PBEsol ΔSCF on r²SCAN+rVV10 geometries predicts that a Cl atom (bonded to Si, and to Mg of the surface; Cl-Si 2.13 Å, Cl-surface Mg 2.74 Å) of intact adsorbed Si2Cl6 on bare MgO(100) surface (surface coverage 0.71 nm⁻²) (remark: its lab check passed, but had no case like this; a bond of the surface opens) has a binding energy E$_b$ of the chlorine 2p3/2 level with respect to the vacuum level of the surface without adsorbates (calibrated to one measured line) of 204.04 eV. HSE06-D3(BJ)//r²SCAN+rVV10 predicts that the etch step (*Ge)(*GeH)(*Si)Si(OH) + H2O(g) + H2O(g) → (*GeH)(*Si)Si(OH)2 + *GeH + H2O(g) (H2O breaking the Si-Ge back bond, with a second H2O as the proton's relay) on dimerized Si$_{0.5}$Ge$_{0.5}$(100)-(2×1) with all dimer atoms singly capped by hydrogen (1.22 nm² surface cell, reaction at Si breaking its 2.40 Å bond, initial-state bond distances 1.66 Å (O), 2.36 Å (Si), 2.40 Å (Ge) and 2.47 Å (Ge)) (remark: not checked against measurements; one random arrangement of the alloy) has an E(slab with both reactants co-adsorbed) − E(slab) − ΣE(isolated molecules) of -0.90 eV, an energy of the separated products relative to the separated reactants of -0.05 eV, a ΔE$_{rxn}$ (separated reactants → separated products, best site found) of -0.10 eV, a ΔE (separated reactants → adsorbed products) of -0.44 eV and a desorption energy E$_{des}$ of the volatile product of 0.39 eV. r²SCAN on r²SCAN+rVV10 geometries predicts that an O atom (in C3H9HfO3; bonded to C and Hf; accepting an H bond from O; one of 3 alike) of the adsorbed product of the step O-H* + Hf(OMe)4 → O-Hf(OMe)3* + MeOH on hydroxyl-terminated α-Al$_2$O$_3$(0001) at a bridging OH coverage of 15.3 nm⁻² (surface coverage 0.73 nm⁻²) (remark: the product may have lower forms) has an initial-state Bader charge of O (no core hole) of -1.24 e, an O Bader charge (core-hole state, incl. hole charge) of -0.72 e, a gain in QTAIM electron population of the adsorbate due to the core hole (exaggerates the charge transfer) of 0.16 and a full span of initial-state O 1s XPS shifts within the set of like atoms (highest − lowest) of 0.22 eV. HSE06-D3(BJ)//r²SCAN+rVV10 gives Mo(CO)6 adsorbed on a full inhibitor layer of butanoic acid (bound by nPrCOOH + OH* → C4H7O2* + H2O; 3.4 per nm²) on amorphous SiO$_2$ surface bearing 4.1 OH groups per nm² (1.45 nm² of surface per supercell) (remark: not checked against measurements; one patch of a glass that a learned potential made; the slab has a lower form) an adsorption energy of the intact molecule, negative when bound of -0.59 eV. ωB97M-V//ωB97X-D3(BJ) gives the gas-phase dissociative electron attachment e⁻ + Rh(EtCp)(CO) → Rh(CO)⁻ + EtCp (remark: not checked against measurements; a ground state's spin is unsure) an E$_{th}$ (thermochemical, 0 K) of 2.01 eV. r²SCAN+rVV10 on rescaled rev-vdW-DF2 geometries gives As in place of one Co atom in the top plane of the Co/Si-terminated CoSi2(110) surface (remark: the same calculation in rev-vdW-DF2 missed its lab check on pure metals) a ΔE for host + AsH$_3$(g) → host with As replacing one Co + 3/2 H$_2$(g) + Co(s, ferromagnetic) of -0.66 eV and a segregation energy ΔE$_{seg}$ referenced to a like site 3.8 Å beneath the surface (negative values favour this site) of -2.29 eV. LAK on r²SCAN+rVV10 geometries predicts that Nb-substituted 2H-MoS$_2$ (P63/mmc, 4.17% of Mo replaced, N_Nb = 7.7×10²⁰ cm⁻³) (periodically doped bulk layered solid, neutral dopants, cell held at the pristine r2SCAN+rVV10 size and shape, no spin-orbit interaction) (remark: not checked against measurements) has a dopant scattering strength for holes 0.62 eV from the band edge at scattering vector 0.66 Å⁻¹, as rms matrix element times cell volume of 84 eV Å³. PW6B95-D3(BJ)//ωB97X-D3(BJ) gives the gas-phase abstraction Ru(EtCp)2 + CH3 → Ru(cyclo[C(CHCH3)CHCHCHCH])(EtCp) + CH4 (remark: the same calculation in ωB97M-V missed its lab check on activation energies) a ΔH‡(298 K) relative to separated reactants on the doublet surface of 29.0 kJ/mol. DFT-r2SCAN gives the (101) twin boundary in MnP-type NiSi (remark: a lower structure may exist) a minimum Ni-Ni distance of 2.54 angstrom, a minimum Ni–Si separation of 2.23 angstrom and a minimum Si-Si distance of 2.62 angstrom. RPBE on rescaled rev-vdW-DF2 geometries gives Ni in place of one Ta atom 0.8 Å below the Si-terminated TaSi2(10-12) surface (remark: the same calculation in rev-vdW-DF2 missed its lab check on pure metals) an E$_f$(Ni_Ta) referenced to solid Ta and FM bulk Ni of 0.74 eV and a segregation energy ΔE$_{seg}$ referenced to a like site 4.2 Å beneath the surface (negative values favour this site) of -1.52 eV. HSE06 on r²SCAN geometries predicts that an O atom (of a hydroxyl; neighbours In at 2.12 Å (which has 5 O), In at 2.19 Å (6 O); H at 0.969 Å; 0.97 Å from the defect) at an O vacancy holding two H (charge +2; as one H on metal and a hydroxyl; the missing O was bonded to 2 In and 1 Ga; nearest metals Ga at 1.8 Å, In at 2.3 Å, In at 2.4 Å, Ga at 3.2 Å and In at 3.4 Å) in low-density non-crystalline InGaZnO$_4$ (mass density 5.24 g/cm³) (remark: such values missed their lab check; a learned potential made the glass; the sign means little, as η is near 1) has a ¹⁷O NMR quadrupolar coupling parameter C_Q of 7.11 MHz and an EFG asymmetry parameter η of 0.85. RPBE//r²SCAN+rVV10 gives the reaction SnCl4(g) + H* → SnCl3* + HCl(g) (exchange with a surface group; the two bonds swap partners) at a surface Ge atom on H-covered Ge(110) (1.36 nm² cell) (remark: not checked against measurements) a barrier height referenced to the adsorbed state of 1.86 eV, an energy of the transition state above the separated reactants of 2.06 eV, a barrier for the back reaction of the adsorbed products of 1.93 eV and an overall barrier height, largest energy difference between any state and a later, higher one, counting desorption of 2.06 eV. LDA on r²SCAN+rVV10 geometries predicts that a wurtzite AlN(0001) capacitor with short-circuited Cu(001) electrodes (8-cation-layer film, fcc Cu electrodes strained to the film's lattice, monodomain, sharp interfaces) (remark: the same calculation in r2SCAN+rVV10 missed its lab check; the electrode is strained by up to 6.4%; includes any change in the interface's bonding) has a Δφ$_{Bn}$ on switching P from pointing toward the electrode to pointing away from it of 0.84 eV. r²SCAN+rVV10 on r²SCAN geometries predicts that the recoil ejection of Cl from the surface of dimerized Si(100) (2×1) carrying 1.7 Cl atoms/nm² on former OH sites of an adlayer of one OH and one H per dimer, with all OH lined up on one side of the row (Cl recoil perpendicular to and away from the surface, site 0.10 Å below the outermost atom, 1 Cl–Si surface bond, cell area 1.18 nm², 0 K) (remark: the same calculation in r2SCAN missed its lab check on differences between elements' cohesive energies) has an energy cost of removing a neutral chlorine atom with all atomic positions fixed of 4.29 eV. rev-vdW-DF2//r²SCAN+rVV10 predicts that an inhibitor layer of aniline (bound by aniline + OH* → C6H6N* + H2O) on amorphous TiO2 with 4.1 OH per nm² (1.46 nm² cell) (remark: r2SCAN+rVV10 missed its lab check on layers' densities and losses; one patch of a glass that a learned potential made) has a reaction energy per additional molecule on increasing the coverage from 0 to 0.7 nm⁻² of 0.08 eV, a reaction energy per additional molecule on increasing the coverage from 0.7 to 1.4 nm⁻² of 0.36 eV and a reaction energy per additional molecule on increasing the coverage from 1.4 to 2 nm⁻² of 0.36 eV. rev-vdW-DF2 gives SiH2Br2 adsorbed on Si-terminated tetragonal MoSi2(112) (remark: this method missed its lab check on binding energies) a G$_{ads}$ (harmonic), 10 Pa, 200 °C of 0.76 eV, a G$_{ads}$ (harmonic), 10 Pa, 300 °C of 1.01 eV and a G$_{ads}$ (harmonic), 10 Pa, 400 °C of 1.25 eV. r²SCAN+rVV10//rev-vdW-DF2 gives the dissociation of adsorbed C$_2$H$_2$ into adsorbed CHC and H on Mo(321) (remark: the same calculation in rev-vdW-DF2 missed its lab check) a forward barrier E$_a$,fwd, referenced to the adsorbed reactant of 0.75 eV and an apparent activation barrier, referenced to the gas-phase reactant of -3.43 eV. r²SCAN+rVV10 predicts that a free-standing ZrO$_2$ slab (parent phase: tetragonal P42/nmc, orientation: (100), cation layers: 3) (orientation given in the axes of a 3.6 × 3.6 × 5.2 Å cell, both faces clean) (remark: not checked against measurements; the film left that phase as it relaxed, and what it became depends on the search) has a mean d(M–O_2c) on the higher-E$_{vac}$ face of 1.97 angstrom, a mean Bader charge on O atoms coordinated to 2 cations on the higher-vacuum-level face of -1.24 e, a mean d(M–O_3c) on the higher-E$_{vac}$ face of 2.14 angstrom and a mean Bader charge on O atoms coordinated to 3 cations on the higher-vacuum-level face of -1.34 e. transition-state theory on r²SCAN+rVV10 gives the reaction HfCp(NMe2)3 → Hf(C5H5)(NMe2)2* + NMe2* (HfCp(NMe2)3 = (cyclopentadienyl)tris(dimethylamido)hafnium) at a full inhibitor layer of 2,2,6,6-tetramethyl-3,5-heptanedione (enol) (bound by Hthd → C11H19O2* + ½ H2; 1.3 per nm²) on bare Cu(111) (1.48 nm² cell, gas at 10 Pa) (remark: not checked against measurements; an unconfirmed saddle; the inhibitors move aside, over an unknown barrier; the product can fall back, so it assumes a further step that takes 1 s; with estimated vibrations) a log10 of the net rate per site in s⁻¹ at 150 °C, ignoring competing reactions of -27.7, a log10 of the net rate per site in s⁻¹ at 250 °C, ignoring competing reactions of -25.7 and a log10 of the net rate per site in s⁻¹ at 350 °C, ignoring competing reactions of -24.3. r²SCAN with semicore states gives the 90 O atoms in indium zinc oxide (amorphous, 1 In per 1 Zn) (melt-quench model no. 4, without defects) (remark: such values missed their lab check; a learned potential made the glass) an avg. ¹⁷O QCC magnitude (C_Q, all sites) of 2.56 MHz, an average magnitude of C_Q(¹⁷O) for the 13 O atoms bonded to 3 metals of 4.13 MHz, an average magnitude of C_Q(¹⁷O) for the 73 O atoms bonded to 4 metals of 2.29 MHz and an average magnitude of C_Q(¹⁷O) for the 4 O atoms bonded to 5 metals of 2.27 MHz. PBE0-D3(BJ)/SMD//B3LYP-D4 with no outer waters predicts that the aqueous conversion of [In(C3H4N2)(H2O)5]³⁺ (octahedral, singlet, ligand bound by 1 ring N, protonated at ring N) to [In(C3H4N2)(H2O)6]³⁺ (pentagonal bipyramidal, singlet, ligand bound by 1 ring N, protonated at ring N) (balanced by liquid water; ligand, in any protonation state: pyrazole) (remark: not checked against measurements; a structure keeps a stray imaginary mode) has a standard-state Gibbs free energy change (25 °C) of 22.8 kJ/mol. r²SCAN+rVV10 predicts that the etch step HF(g) → F (on 1 Pt) + H (on 1 O) (HF splitting its H-F bond, starting over Pt and O) on Pt(111), with a quarter layer of O in fcc hollows (2×2) (periodic surface cell, 1.07 nm² in area) (remark: not checked against measurements; its electronic state is in doubt) has an initial-state adsorption energy E$_{ads}$ (negative values indicate binding) of -0.32 eV and an energy of reaction, separated reactants to product of -0.16 eV. TASK gives Ga_In-H complex near the a-HfO$_2$/a-In$_2$O$_3$ interface (in the amorphous In$_2$O$_3$, 3.1 Å away from interface 1) (remark: one site in one model; the glass itself may hold the carrier; the same calculation in HSE06 missed its lab check) a (+3/+1) charge transition level above the a-In$_2$O$_3$ VBM of 0.51 eV. optB88-vdW//r²SCAN+rVV10 gives hexanethiol adsorbed on pristine W(110) (1.13 nm² of surface per supercell) (remark: not checked against measurements) an adsorption energy of the intact molecule, negative when bound of -2.01 eV.